According to r2SCAN+rVV10, the band of the antisymmetric deformation of CH3 bonded to N (mixed with the antisymmetric deformation of CH3 bonded to C; 5 modes per cell) at the reacting site before the step O-H* + O-Hf(NEtMe)3* → (O)2Hf(NEtMe)2* + HNEtMe (earlier: Hf(NEtMe)4 binds at O-H and loses NEtMe as HNEtMe) on amorphous SiO2 with 4.1 OH per nm² (1.5 nm² cell) (remark: one small patch, and a learned potential made the glass) has a fraction of the band's vibrational character from the assigned motion of 64 %.